Relaxed structures from a DFT study of SiHCl3 adsorbed on Si-terminated C54-TiSi2(111) precovered with 3.9 (Cp) per nm²

They can include metastable forms and reference structures, such as a clean host or a free molecule. Learned potentials proposed many of the starting structures, and made any amorphous part.

A slab (C35Cl3H36Si65Ti32), relaxed in rev-vdW-DF2 with the first 40 atoms held:
171
Lattice="13.9682 0 0 -5.9337 13.0041 0 0 0 27.5" pbc="T T F"
Si 10.981 0.555 6
Si 1.509 2.181 6
Si 6.006 3.806 6
Si 10.502 5.432 6
Si 1.03 7.057 6
Si 5.526 8.683 6
Si -3.946 10.308 6
Si 0.551 11.934 6
Si 8.08 1.548 6.934
Si -1.392 3.174 6.934
Si 3.104 4.799 6.934
Si 7.601 6.425 6.934
Si -1.871 8.05 6.934
Si 2.625 9.676 6.934
Si 7.122 11.301 6.934
Si -2.35 12.927 6.934
Ti 13.449 0.798 7.256
Ti 3.977 2.423 7.256
Ti 8.473 4.049 7.256
Ti -0.999 5.674 7.256
Ti 3.498 7.3 7.256
Ti 7.994 8.925 7.256
Ti -1.478 10.551 7.256
Ti 3.019 12.176 7.256
Ti 6.051 0.165 8.19
Ti 10.548 1.791 8.19
Ti 1.076 3.416 8.19
Ti 5.572 5.042 8.19
Ti 10.068 6.667 8.19
Ti 0.597 8.293 8.19
Ti 5.093 9.918 8.19
Ti -4.379 11.544 8.19
Si 1.948 1.04 8.512
Si 6.445 2.666 8.512
Si 10.941 4.291 8.512
Si 1.469 5.917 8.512
Si 5.965 7.542 8.512
Si -3.506 9.168 8.512
Si 0.99 10.793 8.512
Si 5.486 12.419 8.512
Si -1.469 6.955 9.436
Si 7.514 10.222 9.445
Si -1.936 11.842 9.443
Si 8.496 0.453 9.456
Si 12.995 2.083 9.458
Si 3.535 3.697 9.459
Si 8.008 5.342 9.453
Si 3.022 8.589 9.456
Si 4.352 1.29 9.713
Si 8.851 2.908 9.732
Si -0.643 4.544 9.72
Si 3.861 6.161 9.733
Si -1.119 9.41 9.704
Si 8.356 7.803 9.759
Si 3.39 11.051 9.757
Si 7.884 12.683 9.755
Si 1.433 2.286 10.531
Si 0.939 7.165 10.544
Si -3.992 10.435 10.546
Si 0.486 12.056 10.547
Si 10.958 0.681 10.597
Si 5.947 3.913 10.585
Si 10.413 5.53 10.584
Si 5.464 8.791 10.559
Ti 11.326 3.161 11.139
Ti -3.146 8.017 11.11
Ti -3.599 12.913 11.133
Ti 6.842 1.52 11.18
Ti 1.855 4.789 11.165
Ti 6.351 6.396 11.169
Ti 1.357 9.643 11.173
Ti 5.871 11.267 11.19
Ti 3.972 2.493 11.879
Ti 8.387 4.091 11.899
Ti -1.168 5.769 11.873
Ti 3.377 7.3 11.946
Ti -1.544 10.626 11.89
Ti 13.386 0.898 12.001
Ti 7.937 8.967 12.048
Ti 2.946 12.206 12.019
Si 4.791 0.134 12.204
Si 9.38 1.727 12.239
Si -0.243 3.465 12.212
Si 4.378 4.95 12.245
Si 8.835 6.564 12.228
Si -0.701 8.239 12.17
Si 3.829 9.813 12.22
Si 8.356 11.531 12.201
Si 1.683 2.193 12.863
Si -3.8 10.019 12.915
Si 1.032 6.777 12.994
Si 5.58 8.299 12.982
Si 0.599 11.596 12.964
Si 11.131 0.103 13.057
Si 6.159 3.454 13.145
Si 10.627 5.179 13.175
H -1.4 10.514 13.905
C -2.45 10.342 14.337
H 12.745 2.117 14.439
H 7.583 9.935 14.396
H 8.417 0.29 14.502
C 7.308 8.91 14.643
C 12.798 1.052 14.658
C 2.202 12.265 14.72
H 1.005 0.664 14.816
H -2.177 8.133 14.836
C -0.019 0.318 14.94
H 10.517 2.562 14.867
H 3.415 7.564 14.896
H 9.249 7.891 14.885
H -2.903 12.483 14.936
H 9.055 4.775 14.979
C 1.253 6.88 15.007
C 8.168 7.864 14.994
C 5.939 8.498 14.998
H 4.11 11.193 14.998
C 0.813 11.836 14.966
C 11.626 0.227 15.05
C 6.034 3.322 15.135
C 10.147 4.765 15.093
C 2.712 6.75 15.058
C 3.033 11.204 15.092
H 3.837 2.701 15.192
C -2.449 9.127 15.193
C -2.836 11.441 15.247
H 0.022 12.549 15.215
H 5.952 4.408 15.327
H 0.735 7.811 15.253
H 5.176 9.219 15.3
C 10.754 3.467 15.418
H 4.002 4.998 15.401
C 3.008 5.429 15.352
C 0.726 5.579 15.373
H 10.75 0.681 15.526
C 4.851 2.524 15.547
C 1.791 4.711 15.549
H -0.333 5.342 15.453
C 7.403 6.835 15.617
C 2.233 10.155 15.627
C 0.903 10.533 15.577
C 7.639 12.092 15.562
C 6.075 7.22 15.652
C 6.268 12.039 15.651
H 8.193 3.044 15.842
H 1.713 3.651 15.793
C 7.162 2.698 15.869
H 0.044 9.955 15.92
H 8.344 11.344 15.917
H 7.8 5.916 16.041
H 2.612 9.213 16.018
C 10.713 5.697 16.089
H 5.256 6.668 16.107
H 5.7 11.247 16.133
H 10.442 6.743 16.188
C 5.256 1.538 16.399
C 11.642 3.631 16.446
C -2.834 9.49 16.457
C -3.067 10.917 16.491
C 6.688 1.655 16.608
H 4.616 0.782 16.855
H 12.276 2.857 16.882
C 11.607 5.014 16.868
H 7.698 9.414 17.149
H 7.281 1.002 17.249
H -2.952 8.818 17.308
H -3.388 11.474 17.372
H -1.764 5.436 17.676
Si 7.233 9.301 18.542
Cl 5.186 9.44 18.603
Cl 7.831 7.516 19.336
Cl 8.035 10.833 19.641

A slab (C35Cl3H36Si65Ti32), relaxed in rev-vdW-DF2 with the first 40 atoms held:
171
Lattice="13.9682 0 0 -5.9337 13.0041 0 0 0 27.5" pbc="T T F"
Si 10.981 0.555 6
Si 1.509 2.181 6
Si 6.006 3.806 6
Si 10.502 5.432 6
Si 1.03 7.057 6
Si 5.526 8.683 6
Si -3.946 10.308 6
Si 0.551 11.934 6
Si 8.08 1.548 6.934
Si -1.392 3.174 6.934
Si 3.104 4.799 6.934
Si 7.601 6.425 6.934
Si -1.871 8.05 6.934
Si 2.625 9.676 6.934
Si 7.122 11.301 6.934
Si -2.35 12.927 6.934
Ti 13.449 0.798 7.256
Ti 3.977 2.423 7.256
Ti 8.473 4.049 7.256
Ti -0.999 5.674 7.256
Ti 3.498 7.3 7.256
Ti 7.994 8.925 7.256
Ti -1.478 10.551 7.256
Ti 3.019 12.176 7.256
Ti 6.051 0.165 8.19
Ti 10.548 1.791 8.19
Ti 1.076 3.416 8.19
Ti 5.572 5.042 8.19
Ti 10.068 6.667 8.19
Ti 0.597 8.293 8.19
Ti 5.093 9.918 8.19
Ti -4.379 11.544 8.19
Si 1.948 1.04 8.512
Si 6.445 2.666 8.512
Si 10.941 4.291 8.512
Si 1.469 5.917 8.512
Si 5.965 7.542 8.512
Si -3.506 9.168 8.512
Si 0.99 10.793 8.512
Si 5.486 12.419 8.512
Si -1.457 6.95 9.447
Si 7.513 10.221 9.448
Si -1.936 11.834 9.444
Si 8.494 0.46 9.455
Si 12.993 2.086 9.457
Si 3.543 3.693 9.451
Si 8.012 5.345 9.46
Si 3.025 8.584 9.452
Si 4.349 1.288 9.713
Si 8.851 2.912 9.736
Si -0.627 4.547 9.729
Si 3.86 6.16 9.721
Si -1.112 9.396 9.719
Si 3.382 11.056 9.736
Si 8.363 7.807 9.771
Si 7.882 12.681 9.753
Si 1.439 2.286 10.527
Si 0.472 12.071 10.525
Si 10.946 0.684 10.588
Si 5.938 3.916 10.582
Si 10.422 5.535 10.585
Si 0.936 7.163 10.616
Si 5.475 8.785 10.567
Si -3.989 10.423 10.552
Ti 1.862 4.77 11.124
Ti -3.116 8.014 11.149
Ti 1.346 9.676 11.119
Ti -3.603 12.904 11.126
Ti 6.838 1.527 11.191
Ti 11.333 3.161 11.156
Ti 6.351 6.394 11.185
Ti 5.868 11.271 11.184
Ti 3.961 2.506 11.875
Ti 8.392 4.098 11.903
Ti -1.139 5.77 11.893
Ti 3.325 7.322 11.896
Ti -1.529 10.613 11.89
Ti 13.385 0.893 11.998
Ti 2.958 12.21 12.007
Ti 7.915 8.97 12.061
Si 4.777 0.144 12.207
Si 9.363 1.736 12.247
Si -0.218 3.459 12.208
Si 4.338 4.985 12.247
Si 8.83 6.578 12.235
Si 3.822 9.811 12.163
Si 8.349 11.526 12.208
Si -0.592 8.211 12.274
Si 1.681 2.111 12.853
Si -3.805 10.025 12.924
Si 0.605 11.653 12.934
Si 11.13 0.14 13.041
Si 5.518 8.273 12.994
Si 6.133 3.527 13.131
Si 10.625 5.216 13.175
Si 1.142 6.674 13.204
H -1.404 10.575 13.897
C -2.459 10.434 14.322
H 12.769 2.117 14.415
H 7.561 9.939 14.487
H 8.502 0.231 14.618
C 12.781 1.056 14.659
C 7.263 8.918 14.719
H 4.191 11.074 14.702
C 2.282 12.187 14.685
H 2.095 4.047 14.753
H -0.242 5.389 14.842
C 3.114 11.064 14.804
H -2.893 12.605 14.823
H 0.968 0.605 14.879
H 10.597 2.686 14.912
H -2.202 8.253 14.914
C 0.906 11.736 14.946
C -0.068 0.295 14.992
C 11.574 0.28 15.045
C 0.744 5.855 14.993
H 9.173 7.865 15.024
C 5.872 8.511 14.978
C 5.975 3.442 15.12
H 9.151 4.923 15.096
C 10.247 4.895 15.133
C 8.088 7.857 15.088
H 3.805 2.755 15.226
C -2.474 9.259 15.231
C 2.321 9.937 15.179
C -2.84 11.576 15.18
H 5.824 4.523 15.285
C 1.871 4.956 15.307
H 2.679 8.916 15.309
H 5.105 9.226 15.286
C 1.005 10.343 15.304
H 0.126 12.407 15.318
C 10.882 3.601 15.422
H 10.7 0.777 15.481
C 4.837 2.589 15.53
C 7.277 6.81 15.623
C 5.952 7.201 15.581
H 0.154 9.719 15.565
C 7.535 12.101 15.641
C 6.16 12.094 15.695
C 7.143 2.852 15.813
H 8.16 3.236 15.768
H 5.085 6.629 15.91
C 10.907 5.843 16.049
H 7.643 5.865 16.019
C 0.824 6.918 16.013
H 8.201 11.34 16.043
H 0.094 7.718 16.12
H 10.634 6.887 16.163
H 5.554 11.337 16.188
C 5.301 1.589 16.338
C 11.877 3.789 16.344
C 2.581 5.487 16.35
C -3.078 11.11 16.444
C 6.73 1.757 16.516
C -2.86 9.68 16.475
H 12.562 3.029 16.722
C -2.086 5.179 16.741
H 4.701 0.798 16.789
H 3.477 5.053 16.796
C 1.931 6.703 16.789
H 7.367 1.112 17.121
H -3.394 11.711 17.297
H -2.988 9.048 17.354
H 2.42 11.924 17.413
H -1.4 5.617 17.466
H 2.269 7.334 17.611
Cl 4.115 9.733 18.297
Si 2.551 11.033 18.58
Cl 0.827 9.97 18.877
Cl 2.936 12.165 20.24

A slab (C35Cl3H36Si65Ti32), relaxed in rev-vdW-DF2 with the first 40 atoms held:
171
Lattice="13.9682 0 0 -5.9337 13.0041 0 0 0 27.5" pbc="T T F"
Si 10.981 0.555 6
Si 1.509 2.181 6
Si 6.006 3.806 6
Si 10.502 5.432 6
Si 1.03 7.057 6
Si 5.526 8.683 6
Si -3.946 10.308 6
Si 0.551 11.934 6
Si 8.08 1.548 6.934
Si -1.392 3.174 6.934
Si 3.104 4.799 6.934
Si 7.601 6.425 6.934
Si -1.871 8.05 6.934
Si 2.625 9.676 6.934
Si 7.122 11.301 6.934
Si -2.35 12.927 6.934
Ti 13.449 0.798 7.256
Ti 3.977 2.423 7.256
Ti 8.473 4.049 7.256
Ti -0.999 5.674 7.256
Ti 3.498 7.3 7.256
Ti 7.994 8.925 7.256
Ti -1.478 10.551 7.256
Ti 3.019 12.176 7.256
Ti 6.051 0.165 8.19
Ti 10.548 1.791 8.19
Ti 1.076 3.416 8.19
Ti 5.572 5.042 8.19
Ti 10.068 6.667 8.19
Ti 0.597 8.293 8.19
Ti 5.093 9.918 8.19
Ti -4.379 11.544 8.19
Si 1.948 1.04 8.512
Si 6.445 2.666 8.512
Si 10.941 4.291 8.512
Si 1.469 5.917 8.512
Si 5.965 7.542 8.512
Si -3.506 9.168 8.512
Si 0.99 10.793 8.512
Si 5.486 12.419 8.512
Si -1.457 6.95 9.447
Si 7.512 10.22 9.449
Si -1.935 11.833 9.444
Si 8.492 0.459 9.456
Si 12.993 2.085 9.457
Si 3.544 3.694 9.451
Si 8.011 5.344 9.459
Si 3.025 8.583 9.451
Si 4.349 1.287 9.713
Si 8.851 2.912 9.735
Si -0.628 4.546 9.729
Si 3.858 6.16 9.722
Si -1.111 9.396 9.719
Si 3.384 11.055 9.739
Si 8.363 7.806 9.768
Si 7.882 12.68 9.754
Si 1.44 2.282 10.527
Si 0.477 12.072 10.534
Si 10.948 0.681 10.589
Si 5.938 3.916 10.581
Si 10.424 5.535 10.583
Si 0.937 7.16 10.616
Si 5.469 8.784 10.563
Si -3.989 10.424 10.55
Ti 1.86 4.767 11.123
Ti -3.116 8.014 11.147
Ti 1.347 9.672 11.116
Ti -3.601 12.904 11.13
Ti 6.837 1.531 11.189
Ti 11.331 3.159 11.154
Ti 6.35 6.395 11.185
Ti 5.869 11.267 11.191
Ti 3.964 2.502 11.875
Ti 8.387 4.095 11.903
Ti -1.142 5.767 11.893
Ti 3.328 7.324 11.899
Ti -1.53 10.61 11.891
Ti 13.384 0.89 11.998
Ti 2.952 12.209 12.012
Ti 7.924 8.966 12.053
Si 4.791 0.136 12.21
Si 9.361 1.733 12.241
Si -0.224 3.457 12.206
Si 4.335 4.984 12.239
Si 8.836 6.573 12.232
Si 3.816 9.813 12.173
Si 8.348 11.523 12.212
Si -0.591 8.207 12.275
Si 1.68 2.135 12.855
Si -3.805 10.026 12.92
Si 0.607 11.611 12.944
Si 11.125 0.142 13.043
Si 5.53 8.294 12.988
Si 6.127 3.539 13.134
Si 10.622 5.18 13.166
Si 1.142 6.668 13.204
H -1.41 10.573 13.906
C -2.467 10.429 14.324
H 12.741 2.121 14.417
H 7.696 9.849 14.532
H 8.466 0.207 14.607
C 12.769 1.056 14.64
H 4.199 11.088 14.735
C 2.268 12.158 14.685
H 0.965 0.607 14.816
H 2.286 4.135 14.787
H -0.17 5.264 14.805
C 7.333 8.848 14.758
C 3.123 11.059 14.846
C -0.069 0.292 14.939
H -2.234 8.239 14.866
C 0.899 11.68 14.948
H -2.896 12.591 14.861
C 11.575 0.271 15.047
H 10.25 2.647 14.953
C 0.768 5.813 14.988
C 5.915 8.518 14.969
C 5.91 3.431 15.123
C 10.242 4.895 15.127
H 9.161 5.082 15.1
C 8.085 7.74 15.137
H 9.17 7.682 15.097
H 3.792 2.587 15.169
C -2.505 9.237 15.207
C 2.356 9.925 15.248
C -2.854 11.556 15.198
H 5.676 4.495 15.294
C 1.956 5.011 15.342
H 5.186 9.275 15.268
C 1.029 10.3 15.347
H 0.11 12.341 15.315
C 10.665 3.521 15.447
H 2.737 8.918 15.41
H 10.704 0.759 15.495
C 4.831 2.483 15.479
C 7.201 6.733 15.632
C 5.901 7.198 15.556
H 0.192 9.661 15.617
C 7.552 12.091 15.585
C 6.179 12.081 15.674
C 7.104 2.904 15.819
H 8.089 3.366 15.811
H 4.994 6.669 15.847
C 11.03 5.745 16.041
H 7.5 5.763 16.024
C 0.715 6.87 16.015
H 8.23 11.333 15.972
H -3.039 6.822 16.126
H -0.084 7.604 16.095
H 5.586 11.324 16.18
C 5.358 1.486 16.251
C 11.65 3.571 16.396
C 2.572 5.589 16.419
C -3.119 11.065 16.449
C 6.767 1.747 16.462
C -2.912 9.633 16.453
H 4.807 0.64 16.663
H 0.902 2.672 16.834
H 12.171 2.712 16.816
C -2.096 4.951 16.768
C 1.803 6.743 16.837
H 3.482 5.23 16.902
H 7.441 1.118 17.045
H -3.066 8.984 17.315
H -3.444 11.651 17.309
H -1.366 5.292 17.501
H 2.051 7.392 17.677
Si 0.964 2.365 18.278
Cl 13.499 0.977 18.749
Cl 2.801 1.592 18.744
Cl 0.647 4.06 19.375

A slab (C35Cl3H36Si65Ti32), relaxed in rev-vdW-DF2 with the first 40 atoms held:
171
Lattice="13.9682 0 0 -5.9337 13.0041 0 0 0 27.5" pbc="T T F"
Si 10.981 0.555 6
Si 1.509 2.181 6
Si 6.006 3.806 6
Si 10.502 5.432 6
Si 1.03 7.057 6
Si 5.526 8.683 6
Si -3.946 10.308 6
Si 0.551 11.934 6
Si 8.08 1.548 6.934
Si -1.392 3.174 6.934
Si 3.104 4.799 6.934
Si 7.601 6.425 6.934
Si -1.871 8.05 6.934
Si 2.625 9.676 6.934
Si 7.122 11.301 6.934
Si -2.35 12.927 6.934
Ti 13.449 0.798 7.256
Ti 3.977 2.423 7.256
Ti 8.473 4.049 7.256
Ti -0.999 5.674 7.256
Ti 3.498 7.3 7.256
Ti 7.994 8.925 7.256
Ti -1.478 10.551 7.256
Ti 3.019 12.176 7.256
Ti 6.051 0.165 8.19
Ti 10.548 1.791 8.19
Ti 1.076 3.416 8.19
Ti 5.572 5.042 8.19
Ti 10.068 6.667 8.19
Ti 0.597 8.293 8.19
Ti 5.093 9.918 8.19
Ti -4.379 11.544 8.19
Si 1.948 1.04 8.512
Si 6.445 2.666 8.512
Si 10.941 4.291 8.512
Si 1.469 5.917 8.512
Si 5.965 7.542 8.512
Si -3.506 9.168 8.512
Si 0.99 10.793 8.512
Si 5.486 12.419 8.512
Si -1.458 6.95 9.448
Si -1.935 11.833 9.444
Si 8.492 0.461 9.456
Si 12.992 2.086 9.457
Si 3.543 3.696 9.45
Si 8.009 5.347 9.46
Si 3.025 8.584 9.452
Si 7.511 10.222 9.451
Si 4.348 1.288 9.712
Si 8.85 2.914 9.733
Si -0.628 4.547 9.729
Si 3.858 6.163 9.722
Si -1.111 9.396 9.719
Si 3.384 11.057 9.74
Si 8.363 7.807 9.769
Si 7.882 12.68 9.755
Si 1.439 2.285 10.523
Si 0.477 12.075 10.531
Si 10.946 0.682 10.587
Si 5.936 3.918 10.576
Si 10.423 5.537 10.581
Si 0.936 7.164 10.618
Si 5.467 8.786 10.564
Si -3.991 10.424 10.551
Ti 1.857 4.77 11.12
Ti 1.346 9.676 11.117
Ti -3.603 12.905 11.127
Ti 6.836 1.534 11.191
Ti 11.332 3.161 11.156
Ti 6.348 6.396 11.191
Ti -3.115 8.015 11.152
Ti 5.869 11.27 11.196
Ti 3.963 2.506 11.875
Ti 8.388 4.101 11.899
Ti -1.14 5.769 11.893
Ti 3.326 7.33 11.9
Ti -1.531 10.613 11.89
Ti 13.382 0.894 11.997
Ti 2.951 12.215 12.01
Ti 7.924 8.971 12.053
Si 4.787 0.14 12.204
Si 9.357 1.74 12.236
Si -0.221 3.459 12.208
Si 4.322 4.991 12.233
Si 8.834 6.578 12.23
Si 3.813 9.819 12.174
Si 8.346 11.528 12.216
Si -0.592 8.21 12.279
Si 1.679 2.118 12.848
Si -3.807 10.031 12.919
Si 0.605 11.621 12.939
Si 11.12 0.158 13.045
Si 5.529 8.308 12.992
Si 6.123 3.569 13.123
Si 10.62 5.185 13.16
Si 1.141 6.67 13.208
H -1.419 10.61 13.906
C -2.475 10.462 14.321
H 12.709 2.162 14.424
H 7.711 9.869 14.544
H 8.463 0.227 14.599
C 12.742 1.099 14.653
H 2.171 4.072 14.743
H 4.186 11.101 14.738
C 2.261 12.179 14.683
H 0.938 0.66 14.85
H -0.218 5.336 14.834
C 7.336 8.873 14.773
C 3.11 11.077 14.849
H -2.929 12.626 14.83
H -2.227 8.282 14.886
C 0.889 11.708 14.943
C -0.096 0.34 14.965
C 11.548 0.31 15.05
H 10.077 2.693 14.99
C 0.754 5.829 14.999
C 5.914 8.557 14.972
H 3.782 2.609 15.122
C 5.881 3.494 15.11
C 10.241 4.942 15.122
H 9.176 5.207 15.099
H 9.16 7.695 15.141
C 8.075 7.763 15.169
C -2.513 9.279 15.216
C -2.881 11.595 15.179
H 5.625 4.554 15.262
C 1.905 4.961 15.313
H 5.189 9.323 15.256
C 2.337 9.947 15.251
C 1.012 10.329 15.345
H 0.101 12.374 15.3
C 4.82 2.521 15.44
H 2.714 8.939 15.416
H 10.668 0.797 15.483
C 10.55 3.544 15.473
C 5.883 7.241 15.57
H 0.169 9.695 15.612
C 7.524 12.138 15.609
C 7.178 6.767 15.663
C 6.151 12.125 15.688
C 7.076 2.99 15.816
H 8.047 3.478 15.831
H 4.968 6.723 15.855
C 11.082 5.742 16.035
C 0.788 6.877 16.036
H 8.201 11.383 16.001
H 7.465 5.798 16.066
H -2.896 6.826 16.095
H 0.033 7.653 16.145
C 5.361 1.523 16.203
H 5.556 11.366 16.191
C 6.76 1.813 16.435
C 11.513 3.533 16.443
C 2.585 5.497 16.374
C -3.155 11.114 16.431
C -2.938 9.684 16.453
H 4.824 0.659 16.596
H 0.48 2.906 16.835
C -2.125 4.898 16.792
H 3.49 5.086 16.823
C 1.891 6.686 16.823
H 11.948 2.642 16.891
H 7.441 1.193 17.018
H -3.096 9.042 17.32
H -3.495 11.707 17.281
H -1.384 5.197 17.534
H 2.199 7.313 17.66
Si 0.759 2.483 18.22
Cl 2.625 1.647 18.319
Cl 13.35 1.085 18.815
Cl 0.671 4.091 19.479
